α-cristobalite SiO2(101) with 4.9 single silanols per nm², C atom (in a molecule with no bond to the surface; bonded to H and 2 C; one of 3 alike) of intact adsorbed pyridine, coverage 0.61 per nm²
functional: r²SCAN+rVV10
bond length C-H: 1.08 Å
shortest bond length C-C: 1.38 Å
longest bond length C-C: 1.39 Å
height above the adsorbate-free surface's top heavy atom: 2.3 Å